DFT results

1. Sc6InGa (space group P4/mmm), tin substitutional on gallium, 1 in every 4 substituted: r²SCAN+SOC mean density of states in a window of roughly ±0.4 eV centred on EF 1.392 states/eV per atom
2. Zr4NiC3 (space group P63/mmc), chlorine substitutional on carbon (site 1 of 2), 1 in every 18 substituted: HSE06 mean density of states in a window of roughly ±0.4 eV centred on EF 0.260 states/eV per atom
3. La3Ir2PtSn3 (space group P31m), Bi substituting for Sn, 1 in 9: r²SCAN+SOC mean density of states in a window of roughly ±0.4 eV centred on EF 0.416 states/eV per atom
4. HfZrTaSi6 (space group P2): PBEsol mean density of states in a window of roughly ±0.4 eV centred on EF 0.281 states/eV per atom
5. BaSrMgGa2As4 (space group Cm): OFR2 mean density of states in a window of roughly ±0.4 eV centred on EF 0.139 states/eV per atom
6. dihafnium nitride (space group Pnnm), neutral nitrogen vacancy, supercell size: 24 atoms: r2SCAN mean density of states in a window of roughly ±0.4 eV centred on EF 0.458 states/eV per atom
7. tetragonal Pt3Al (space group P4/mbm), rhodium substitutional on platinum (site 3 of 3), 1 in every 24 substituted: PBEsol mean density of states in a window of roughly ±0.4 eV centred on EF 0.568 states/eV per atom
8. MnPdNiGa (space group I-4m2), silicon substitutional on gallium, doped with 20% silicon: OFR2 mean density of states in a window of roughly ±0.4 eV centred on EF 0.475 states/eV per atom, spin polarization around the Fermi energy -13.28 %, total spin moment per cell 21.5 Bohr magnetons, maximum site-projected spin moment 3.696 Bohr magnetons